DFT results

crystal & symmetry & case & theory & remark & result \\
\hline
BiIn$_{2}$Se$_{5}$ & C2/m & non-spin-polarized & r2SCAN+rVV10 & - & theoretical density 6.50 g/cm³; cohesive energy 3.20 eV/atom \\
AlFe$_{2}$Sn & P4/nmm & - & r²SCAN & the magnetic order is undecided & site magnetic moment (max.) 2.64 μB; μ$_{0M}$ 0.87 T; modulus of the electron spin polarization P(E$_{F}$) 10 %; min(E$_{non}$-FM) − E$_{FM}$ 0.0 meV per magnetic atom \\
F$_{4}$N$_{2}$NiO$_{2}$ & C2/m & - & r2SCAN+rVV10 & the magnetic order is undecided & net spin moment 0.22 Bohr magnetons per atom \\
Fe$_{5}$Nb$_{2}$Zr & R3m & - & r²SCAN & - & site magnetic moment (max.) 2.55 μB; μ$_{0M}$ 1.01 T; modulus of the electron spin polarization P(E$_{F}$) 28 %; min(E$_{non}$-FM) − E$_{FM}$ 33 meV per magnetic atom \\